compound & system & functional & remark & result \\
\hline
water attack facilitated by H2SO4(aq) on the SiN_x model cluster Si(NH2)2(OH)-NHSiH3 with rupture of the Si–N bond & 3 additional explicit water molecules, 1 M preassociated etchant, associative pathway & ωB97M-V/C-PCM//B3LYP-D4 & this method missed its lab check; in ωB97M-V/SMD it lies below a neighboring minimum, so is no barrier from that side & Gibbs free energy of the second transition state (H transfer) relative to the separated reactants at 25 °C -60.9 kJ/mol; Gibbs free energy of the fourth transition state (H transfer) relative to the separated reactants at 25 °C -51.3 kJ/mol \\
the aqueous cleavage of the Si-N bond of Si(OH)3-NH2 (a cluster model of silicon nitride) by F⁻ & no further explicit waters, etchant at 1 mol/L, associative path & ωB97M-V/C-PCM//B3LYP-D4 & this method missed its lab check; in ωB97M-V/SMD it lies below a neighboring minimum, so is no barrier from that side; with so few waters the separated reactants lie too high, so the etchant seems too reactive & free energy of the second transition state (Si–N bond breaking) relative to the isolated reactants at 25 °C -4.8 kJ/mol \\
reaction of the SiO2 model cluster Si(OH)3-OSi(OH)3 with HF2⁻ and NH4⁺ in water that breaks the Si–O bond & 3 additional explicit water molecules, 1 M preassociated etchant, associative pathway & ωB97M-V/C-PCM//B3LYP-D4 & this method missed its lab check; in ωB97M-V/SMD it lies below a neighboring minimum, so is no barrier from that side & Gibbs free energy of TS2 (2 H transfers) relative to the separated reactants at 25 °C 33.4 kJ/mol \\
water attack facilitated by H3PO4(aq) on the SiN_x model cluster Si(NHSiH3)(OH)2-NHSiH3 with rupture of the Si–N bond & 3 additional explicit water molecules, 1 M etchant, associative mechanism & PBE0-D3(BJ)/SMD//B3LYP-D4 & this method missed its lab check; in ωB97M-V/SMD it lies below a neighboring minimum, so is no barrier from that side & Gibbs free energy of the second transition state (H transfer) relative to the separated reactants at 25 °C 26.2 kJ/mol \\
the aqueous oxidation of the Si-H bond of Si(SiH3)F2-H (a cluster model of silicon) by HO2⁻ & 3 further explicit waters, etchant at 1 mol/L, multistep oxidation & ωB97M-V/SMD//B3LYP-D4 & this method missed its lab check; probably too high, as this functional overestimates saddles with a long O-O bond & Gibbs energy at 25 °C of the second activated complex (formation of H–O, scission of Si–H and O–O, transfer of hydrogen) taking the separated reactants as zero 22.7 kJ/mol \\
reaction of HF with Si(OSiH3)(OH)2–OSiH3 (model compound for SiO2) that cleaves the Si–O linkage in aqueous solution & 3 additional explicit water molecules, 1 M etchant, associative mechanism & r2SCAN-D4/SMD//B3LYP-D4 & this method missed its lab check; in ωB97M-V/SMD it lies below a neighboring minimum, so is no barrier from that side & Gibbs free energy of the second transition state (H transfer) relative to the separated reactants at 25 °C 35.0 kJ/mol \\
Si nitride Si-N bond cleavage by F⁻ (Si(NHSiH3)3-NH2 cluster, water as solvent) & 3 additional explicit water molecules, 1 M etchant, associative mechanism & ωB97M-V/SMD//B3LYP-D4 & this method missed its lab check; in ωB97M-V/SMD it lies below a neighboring minimum, so is no barrier from that side & Gibbs free energy of the second transition state (H transfer) relative to the separated reactants at 25 °C 38.5 kJ/mol \\
F⁻ attack on a Si(NH2)3-NHCH3 cluster representing SiCN with Si–N bond rupture in aqueous medium & 3 additional explicit water molecules, 1 M etchant, associative mechanism & DLPNO-CCSD(T)/CBS//B3LYP-D4 plus ωB97M-V/SMD solvation & this method missed its lab check; in ωB97M-V/SMD it lies below a neighboring minimum, so is no barrier from that side & Gibbs free energy of the second transition state (H transfer) relative to the separated reactants at 25 °C 53.8 kJ/mol \\
the aqueous cleavage of the Si-N bond of Si(NHSiH3)F2-NHSiH3 (a cluster model of silicon nitride) by HF with H3O⁺ & 3 further explicit waters, etchant at 1 mol/L, its parts already together, associative path & ωB97M-V/SMD//B3LYP-D4 & this method missed its lab check; in ωB97M-V/SMD it lies below a neighboring minimum, so is no barrier from that side & Gibbs free energy of the second transition state (H transfer) relative to the separated reactants at 25 °C 26.8 kJ/mol; Gibbs energy change from the isolated reactants to the fourth transition state (silicon–oxygen bond formation) at 25 °C -17.2 kJ/mol \\
the aqueous cleavage of the Si-Br bond of Si(SiH3)3-Br (a cluster model of silicon after a halogen's etch) by H3PO4 & 3 further explicit waters, etchant at 1 mol/L, associative path & PBE0-D3(BJ)/SMD//B3LYP-D4 & this method missed its lab check; no saddle was found, so a constrained structure stands in for it & free energy of the second transition state (Si–Br bond breaking) relative to the isolated reactants at 25 °C 54.2 kJ/mol \\
Si–O bond cleavage in Si(OSiH3)2(OH)-OSiH3 (a cluster model of SiO2) by aqueous NH2OH attacking through its O atom & 3 additional explicit water molecules, 1 M etchant, associative mechanism & PBE0-D3(BJ)/SMD//B3LYP-D4 & this method missed its lab check; in ωB97M-V/SMD it lies below a neighboring minimum, so is no barrier from that side & Gibbs free energy of the second transition state (H transfer) relative to the separated reactants at 25 °C 85.3 kJ/mol; Gibbs free energy of TS3 (Si-O bond cleavage) relative to the separated reactants at 25 °C 90.4 kJ/mol \\
the aqueous cleavage of the Ge-O bond of Ge(OH)2F-OSiH3 (a cluster model of SiGe's oxide) by water & 3 further explicit waters, in pure water, associative path & ωB97M-V/C-PCM//B3LYP-D4 & this method missed its lab check; in ωB97M-V/SMD it lies below a neighboring minimum, so is no barrier from that side & Gibbs free energy of the second transition state (H transfer) relative to the separated reactants at 25 °C 4.8 kJ/mol; ΔG(TS3, H transfer) vs. separated reactants at 25 °C 14.8 kJ/mol \\
the aqueous cleavage of the Si-O bond of Si(OSiH3)F2-OSiH3 (a cluster model of SiO2) by two HF & 3 further explicit waters, etchant at 1 mol/L, its parts already together, associative path & r2SCAN-D4/SMD//B3LYP-D4 & this method missed its lab check; in ωB97M-V/SMD it lies below a neighboring minimum, so is no barrier from that side & Gibbs free energy of TS2 (2 H transfers) relative to the separated reactants at 25 °C 32.6 kJ/mol \\
aqueous Si–N bond cleavage by HF2⁻ at a SiH-NH corner site of the Si4(NH)6 cage model of silicon nitride (other corners H-terminated) & 3 additional explicit water molecules, 1 M etchant, associative mechanism & PBE0-D3(BJ)/SMD//B3LYP-D4 & this method missed its lab check; in ωB97M-V/SMD it lies below a neighboring minimum, so is no barrier from that side & free energy of the second transition state (Si–N bond breaking) relative to the isolated reactants at 25 °C -30.8 kJ/mol \\
H2PO4⁻-assisted hydrolysis of the Si–N bond in Si(OH)3-N(SiH3)2 (a silicon nitride cluster model) in aqueous solution & 3 additional explicit water molecules, 1 M etchant, associative mechanism & ωB97M-V/C-PCM//B3LYP-D4 & this method missed its lab check; in ωB97M-V/SMD it lies below a neighboring minimum, so is no barrier from that side & Gibbs free energy ΔG at 25 °C of the second transition state, in which the Si–N bond breaks and H is transferred, referenced to infinitely separated reactants 61.6 kJ/mol \\
acid hydrolysis of the Si–O bond in the SiO2 cluster model Si(OSiH3)2(OH)-OSiH3 by aqueous H3O⁺ & 3 additional explicit water molecules, 1 M etchant, associative mechanism & PBE0-D3(BJ)/SMD//B3LYP-D4 & this method missed its lab check; in ωB97M-V/SMD it lies below a neighboring minimum, so is no barrier from that side; probably too high, as the hydronium must stay beside the bond & Gibbs free energy of the second transition state (H transfer) relative to the separated reactants at 25 °C 84.4 kJ/mol \\
the aqueous cleavage of the Si-Cl bond of SiCl2(OH)-Cl by water & 3 further explicit waters, in pure water, associative path & r2SCAN-D4/SMD//B3LYP-D4 & this method missed its lab check; in ωB97M-V/SMD it lies below a neighboring minimum, so is no barrier from that side & Gibbs free energy of the second transition state (H transfer) relative to the separated reactants at 25 °C 6.5 kJ/mol \\
Ge wet-etch step modeled by Ge-Ge cleavage of the Ge(GeH3)(OH)2-GeH3 cluster with HCl in water & 3 additional explicit water molecules, 1 M preassociated etchant, direct pathway without adduct formation & LC-ωPBE-D3(BJ)/SMD//B3LYP-D4 & this method missed its lab check; in ωB97M-V/SMD it lies below a neighboring minimum, so is no barrier from that side & Gibbs free energy of TS2 (2 H transfers) relative to the separated reactants at 25 °C 128.5 kJ/mol \\
the aqueous cleavage of the Si-Si bond of Si(OSiH3)(SiH3)2-SiH3 (a cluster model of silicon under its native oxide) by F⁻ & 3 further explicit waters, etchant at 1 mol/L, associative path & ωB97M-V/C-PCM//B3LYP-D4 & this method missed its lab check; no saddle was found, so a constrained structure stands in for it & free energy of the Si–Si cleavage transition state TS2 at 25 °C relative to the reactants at infinite separation 60.9 kJ/mol \\
the aqueous cleavage of the Ge-N bond of Ge(OH)3-NHGeH3 (a cluster model of germanium oxynitride) by acid hydrolysis with H3O⁺ & 3 further explicit waters, etchant at 1 mol/L, associative path & ωB97M-V/SMD//B3LYP-D4 & this method missed its lab check; in ωB97M-V/SMD it lies below a neighboring minimum, so is no barrier from that side & Gibbs free energy of the second transition state (H transfer) relative to the separated reactants at 25 °C -1.0 kJ/mol \\
reaction of H3PO4 with Si(OSiH3)2(OH)–OH (model compound for SiO2) that cleaves the Si–O linkage in aqueous solution & 3 additional explicit water molecules, 1 M etchant, associative mechanism & LC-ωPBE-D3(BJ)/SMD//B3LYP-D4 & this method missed its lab check; in ωB97M-V/SMD it lies below a neighboring minimum, so is no barrier from that side & Gibbs free energy of the second transition state (H transfer) relative to the separated reactants at 25 °C 50.9 kJ/mol \\
OH⁻-mediated Si–O bond scission in the SiO2 model cluster Si(OH)3-OSi(OH)3 in water & 6 additional explicit water molecules, 1 M etchant, associative mechanism & PBE0-D3(BJ)/SMD//B3LYP-D4 & this method missed its lab check; in ωB97M-V/SMD it lies below a neighboring minimum, so is no barrier from that side & Gibbs free energy of TS2 (2 H transfers) relative to the separated reactants at 25 °C 14.4 kJ/mol \\
Si(CH3)2(OH)–CH3 + H3O⁺(aq) (Si–C acid hydrolysis, low-k OSG cluster model) & dissociative mechanism, 3 additional explicit waters, etchant concentration 1 mol/L & LC-ωPBE-D3(BJ)/SMD//B3LYP-D4 & this method missed its lab check; in ωB97M-V/SMD it lies below a neighboring minimum, so is no barrier from that side; probably too high, as the hydronium must stay beside the bond & Gibbs free energy of the second transition state (H transfer) relative to the separated reactants at 25 °C 121.3 kJ/mol \\
water attack facilitated by NH3(aq) on the SiN_x model cluster Si(NH2)2(OH)-NHSiH3 with rupture of the Si–N bond & 3 additional explicit water molecules, 1 M etchant, associative mechanism & ωB97M-V/SMD//B3LYP-D4 & this method missed its lab check; in ωB97M-V/SMD it lies below a neighboring minimum, so is no barrier from that side & Gibbs free energy of the second transition state (H transfer) relative to the separated reactants at 25 °C 51.8 kJ/mol; Gibbs free energy of the fourth transition state (H transfer) relative to the separated reactants at 25 °C 34.9 kJ/mol \\